First-principles data

LuScS2F2 (space group Imma); SevenNet-0+D3(BJ) (machine-learned potential); isotropic aggregate V_S 2.668 km s⁻¹; Debye temperature from elastic constants 366.8 K
PbAt₂ (space group P6₃mc); LDA; E_f -0.68 eV per atom
NiB (space group Cmcm), +1.5% shear strain between [010] and [100]; r2SCAN; electronic DOS in a window of about ±0.2 eV centered on the Fermi energy 0.269 states/eV per atom; mean Fermi speed 4.814 10⁵ m/s; E_strain 0.762 meV/atom; tangential stress 2.061 GPa
FrPtH₂ (space group Cmcm); PBEsol+SOC; calculated band-gap energy 0.00 eV